First-principles data

At the DFT-r2SCAN level, In₂Cu₂Ca (space group C2/m, monoclinic) shows an imaginary part of the interband dielectric function at 0.5 eV of 48, an imaginary part of the interband dielectric function at 0.75 eV of 48, an imaginary part of the interband dielectric function at 1 eV of 28, an imaginary part of the interband dielectric function at 1.25 eV of 23, an imaginary part of the interband dielectric function at 1.5 eV of 19 and an imaginary part of the interband dielectric function at 2 eV of 9.9. At the DFT-r2SCAN level, Ga₂SrBaSi₂ (space group P6₃/mmc, hexagonal) shows an imaginary part of the interband dielectric function at 3 eV of 11 and an imaginary part of the interband dielectric function at 5 eV of 6.7. According to DFT-r2SCAN, LiTl (space group Cmce) has an imaginary part of the interband dielectric function at 0.5 eV of 110, an imaginary part of the interband dielectric function at 0.75 eV of 67, an imaginary part of the interband dielectric function at 1 eV of 55, an imaginary part of the interband dielectric function at 1.25 eV of 47, an imaginary part of the interband dielectric function at 1.5 eV of 33 and an imaginary part of the interband dielectric function at 2 eV of 20. According to DFT-r2SCAN, Ru₂TaP (space group Pnma, orthorhombic) has an imaginary part of the interband dielectric function at 3 eV of 31 and an imaginary part of the interband dielectric function at 5 eV of 12. At the DFT-r2SCAN level, Ti2MnFePt2Ga2 (space group P-4m2) shows an imaginary part of the interband dielectric function at 3 eV of 16 and an imaginary part of the interband dielectric function at 5 eV of 11. According to DFT-r2SCAN, MoPt5Zn4 (space group P4/mmm) has an imaginary part of the interband dielectric function at 3 eV of 12 and an imaginary part of the interband dielectric function at 5 eV of 8.2. At the DFT-r2SCAN level, Pd₂SrP₂ (space group P4/mmm, tetragonal) shows an imaginary part of the interband dielectric function at 0.5 eV of 39, an imaginary part of the interband dielectric function at 0.75 eV of 50, an imaginary part of the interband dielectric function at 1 eV of 19, an imaginary part of the interband dielectric function at 1.25 eV of 12, an imaginary part of the interband dielectric function at 1.5 eV of 11 and an imaginary part of the interband dielectric function at 2 eV of 10. According to DFT-r2SCAN, Zn₈Ir₄Sr (space group I4/mmm, tetragonal) has an imaginary part of the interband dielectric function at 3 eV of 10 and an imaginary part of the interband dielectric function at 5 eV of 7.9. At the DFT-r2SCAN level, CaPd4P3 (space group P4/mmm) shows an imaginary part of the interband dielectric function at 3 eV of 10 and an imaginary part of the interband dielectric function at 5 eV of 6.2. At the DFT-r2SCAN level, AlPd₂La (space group P6₃/mmc, hexagonal) shows an imaginary part of the interband dielectric function at 3 eV of 10 and an imaginary part of the interband dielectric function at 5 eV of 6.7. According to DFT-r2SCAN, BiPtCa (space group Pnma, orthorhombic) has an imaginary part of the interband dielectric function at 3 eV of 14 and an imaginary part of the interband dielectric function at 5 eV of 6.4. According to r2SCAN+rVV10, Bi₂Pd₂La (space group P2₁/m, monoclinic) has an imaginary part of the interband dielectric function at 0.5 eV of 77, an imaginary part of the interband dielectric function at 0.75 eV of 44, an imaginary part of the interband dielectric function at 1 eV of 25, an imaginary part of the interband dielectric function at 1.25 eV of 17, an imaginary part of the interband dielectric function at 1.5 eV of 15 and an imaginary part of the interband dielectric function at 2 eV of 16. According to DFT-r2SCAN, Rh2AuZn9 (space group P4/mmm) has an imaginary part of the interband dielectric function at 3 eV of 10 and an imaginary part of the interband dielectric function at 5 eV of 7.3. At the DFT-r2SCAN level, SnIrBaGe₂ (space group I4mm, tetragonal) shows an imaginary part of the interband dielectric function at 3 eV of 11 and an imaginary part of the interband dielectric function at 5 eV of 7.8. At the DFT-r2SCAN level, AgNi₃La₂Si₄ (space group P4̄m2, tetragonal) shows an imaginary part of the interband dielectric function at 3 eV of 11 and an imaginary part of the interband dielectric function at 5 eV of 10. At the DFT-r2SCAN level, Sr2Ca3Rh2 (space group C2/m) shows an imaginary part of the interband dielectric function at 3 eV of 8.9 and an imaginary part of the interband dielectric function at 5 eV of 2.2. According to DFT-r2SCAN, ScPdGa (space group Pnma) has an imaginary part of the interband dielectric function at 3 eV of 10 and an imaginary part of the interband dielectric function at 5 eV of 8.9. According to DFT-r2SCAN, In₂Pd₉Hf (space group P4/mmm, tetragonal) has an imaginary part of the interband dielectric function at 3 eV of 12 and an imaginary part of the interband dielectric function at 5 eV of 7.3. At the DFT-r2SCAN level, La2MgZn4Ge3 (space group P-4m2) shows an imaginary part of the interband dielectric function at 3 eV of 22 and an imaginary part of the interband dielectric function at 5 eV of 7.3. At the DFT-r2SCAN level, AlSr₂Ge₃ (space group Fmmm, orthorhombic) shows an imaginary part of the interband dielectric function at 3 eV of 10 and an imaginary part of the interband dielectric function at 5 eV of 7.2. According to DFT-r2SCAN, Sn₂Au₂Mg₂La (space group R3̄m, rhombohedral) has an imaginary part of the interband dielectric function at 0.5 eV of 16, an imaginary part of the interband dielectric function at 0.75 eV of 13, an imaginary part of the interband dielectric function at 1 eV of 11, an imaginary part of the interband dielectric function at 1.25 eV of 14, an imaginary part of the interband dielectric function at 1.5 eV of 18 and an imaginary part of the interband dielectric function at 2 eV of 22. According to DFT-r2SCAN, Pt₃Ni₂Ta₃ (space group Immm, orthorhombic) has an imaginary part of the interband dielectric function at 3 eV of 17 and an imaginary part of the interband dielectric function at 5 eV of 11. According to DFT-r2SCAN, PtNi₃Ca₂As₄ (space group P4̄m2, tetragonal) has an imaginary part of the interband dielectric function at 3 eV of 8.5 and an imaginary part of the interband dielectric function at 5 eV of 7.3. According to DFT-r2SCAN, Pt₂Er (space group Fd3̄m, cubic) has an imaginary part of the interband dielectric function at 3 eV of 14 and an imaginary part of the interband dielectric function at 5 eV of 6.1. According to DFT-r2SCAN, Ga₃IrCa₃Ge₂ (space group P6̄2m, hexagonal) has an imaginary part of the interband dielectric function at 0.5 eV of 8.2, an imaginary part of the interband dielectric function at 0.75 eV of 13, an imaginary part of the interband dielectric function at 1 eV of 15, an imaginary part of the interband dielectric function at 1.25 eV of 21, an imaginary part of the interband dielectric function at 1.5 eV of 20 and an imaginary part of the interband dielectric function at 2 eV of 20. According to DFT-r2SCAN, Zn₃Ni₂Zr₂ (space group C2/m, monoclinic) has an imaginary part of the interband dielectric function at 0.5 eV of 62, an imaginary part of the interband dielectric function at 0.75 eV of 52, an imaginary part of the interband dielectric function at 1 eV of 36, an imaginary part of the interband dielectric function at 1.25 eV of 31, an imaginary part of the interband dielectric function at 1.5 eV of 28 and an imaginary part of the interband dielectric function at 2 eV of 17. According to DFT-r2SCAN, Ag3Au3Ga2 (space group Cmcm) has an imaginary part of the interband dielectric function at 0.5 eV of 132, an imaginary part of the interband dielectric function at 0.75 eV of 92, an imaginary part of the interband dielectric function at 1 eV of 65, an imaginary part of the interband dielectric function at 1.25 eV of 39, an imaginary part of the interband dielectric function at 1.5 eV of 24 and an imaginary part of the interband dielectric function at 2 eV of 10. According to DFT-r2SCAN, AgPd4Se8 (space group F-43m) has an imaginary part of the interband dielectric function at 3 eV of 13 and an imaginary part of the interband dielectric function at 5 eV of 3.6. At the DFT-r2SCAN level, PdNi₄La₂Ge₃ (space group P4̄m2, tetragonal) shows an imaginary part of the interband dielectric function at 3 eV of 9.3 and an imaginary part of the interband dielectric function at 5 eV of 7.6. According to DFT-r2SCAN, RhNbTa₂ (space group P4/mmm, tetragonal) has an imaginary part of the interband dielectric function at 0.5 eV of 66, an imaginary part of the interband dielectric function at 0.75 eV of 74, an imaginary part of the interband dielectric function at 1 eV of 58, an imaginary part of the interband dielectric function at 1.25 eV of 48, an imaginary part of the interband dielectric function at 1.5 eV of 41 and an imaginary part of the interband dielectric function at 2 eV of 27. At the DFT-r2SCAN level, Mg3Pt4In4 (space group Immm) shows an imaginary part of the interband dielectric function at 3 eV of 8.9 and an imaginary part of the interband dielectric function at 5 eV of 6.0. At the DFT-r2SCAN level, Hg₃Eu (space group P6₃/mmc, hexagonal) shows an imaginary part of the interband dielectric function at 3 eV of 8.9 and an imaginary part of the interband dielectric function at 5 eV of 3.8.